[PBEsol+D3] CdSe₂O₅(0 0 1) surface in No. 15, 5.2 Å film: E_vac − E_CBM = 3.34 eV